At the optB88-vdW//rev-vdW-DF2 level, the reaction TiCl* + H* → Ti* + HCl* on Si-terminated C49-TiSi2(021) (axes a < c < b) (remark: this method puts whole depositions too far uphill) shows a reaction energy E$_{rxn}$, non-interacting separate adsorbates of 2.37 eV.
At the optB88-vdW//rev-vdW-DF2 level, the reaction CH3CH* → CH2CH* + H* on Rh(111) (remark: not checked against measurements) shows a reaction energy E$_{rxn}$, non-interacting separate adsorbates of -0.02 eV.
At the rev-vdW-DF2 level, the reaction acac* + NH3* → Hacac* + NH2* on Ir(211) (Hacac: acetylacetone (enol), acac: acetylacetonate) (remark: not checked against measurements) shows a reaction energy E$_{rxn}$, non-interacting separate adsorbates of -0.02 eV.
According to r2SCAN+rVV10//rev-vdW-DF2, the reaction CH3CH2C* → CH3CHC* + H* on Si-terminated tetragonal MoSi2(112) (remark: not checked against measurements; the surface itself rearranges) has a reaction energy E$_{rxn}$, non-interacting separate adsorbates of 0.07 eV.
At the RPBE//r2SCAN+rVV10 level, the reaction O-H* + HfCp(NMe2)3 → O-Hf(C5H5)(NMe2)2* + HNMe2 (first ligand exchange) on hydroxylated monoclinic ZrO2(001), with 7.5 bridging OH per nm² (1.07 nm² cell) (remark: not checked against measurements) shows an energy of the separated products relative to the separated reactants of 0.65 eV, a reaction energy ΔE at the best site sampled, with reactants and products at infinite separation of 0.35 eV and an energy of reaction with all products still adsorbed, relative to the isolated reactants of 0.84 eV.
According to optB88-vdW//rev-vdW-DF2, the reaction cyclo[CH(SiCl)CHCHCHCH]* → cyclo[CH(Si)CHCHCHCH]* + Cl* on Si-terminated NiSi2(111) (remark: not checked against measurements) has a reaction energy E$_{rxn}$, non-interacting separate adsorbates of -0.06 eV.
According to r2SCAN+rVV10, the reaction H* + H* → H2(g) (recombinative desorption) at the two atoms of one dimer (Si-H and Si-H) on otherwise bare Si$_{0.25}$Ge$_{0.75}$(001)-2×1 (2.51 nm² cell) (remark: not checked against measurements; one random arrangement of the alloy) has a ΔE to the non-interacting products (reaction energy) of 2.03 eV, a reaction energy ΔE before by-product desorption, products adsorbed of 1.99 eV and a desorption energy of the gas-phase product of 0.05 eV.
According to optB88-vdW//r2SCAN+rVV10, the reaction O-H* + Hf(NMe2)4 → O-Hf(NMe2)3* + HNMe2 (Hf(NMe2)4 = tetrakis(dimethylamido)hafnium) at a full inhibitor layer of acetylacetone (enol) (bound by Hacac + OH* → C5H7O2* + H2O; 3.6 per nm²), less one molecule per cell, on OH-terminated amorphous Al$_2$O$_3$ (7.2 OH nm⁻²) (1.11 nm² cell) (remark: not checked against measurements; one patch of a glass that a learned potential made; the separated products may be too high; the slab has a lower form) has an energy of the separated products relative to the separated reactants of -0.54 eV.